First-principles data

When monoclinic (P21/c) HfO2 with Gd on 6.25% of the cation sites, Ti on 3.12% of the cation sites and compensating vacancies on 1.56% of the O sites (stress-free, one quasi-random Hf29Gd2TiO63 cell) is calculated with r2SCAN+rVV10, the effective coordination number of Gd is 6.7, the mean bond length of Gd is 2.283 Å, the effective coordination number of Hf is 6.6, the mean bond length of Hf is 2.124 Å, the effective coordination number of Ti is 5.3 and the mean bond length of Ti is 1.968 Å. We ran DFT (r2SCAN) on tetragonal P42/nmc ZrO2 with Sc and Nb substituting 12.5% and 12.5% of the cations, respectively (σ = 0, single SQS configuration, Zr24Sc4Nb4O64) (remark: the same calculation in r2SCAN+rVV10 missed its lab check) and found that its energy relative to the polar Pca21 phase is 24.2 meV per formula unit. We ran hybrid DFT (HSE06) on an O vacancy near the interface of SiO2 on the polar faces of GaN (0.7 Å into the amorphous SiO2 from interface 1, the Ga face, (0001), of GaN against SiO2) (remark: one site in one model; this method missed its lab check) and found that its transition level above valence band of GaN (+2/0) is 1.76 eV. When the reaction Hf(NEtMe)4 → Hf(NEtMe)3* + NEtMe* (Hf(NEtMe)4 = tetrakis(ethylmethylamido)hafnium) on bare Cu(111) (1.48 nm² cell) is calculated with RPBE//r2SCAN+rVV10 (remark: not checked against measurements), the reaction energy (from the separated reactants to the adsorbed products, with the surface annealed) is 1.35 eV.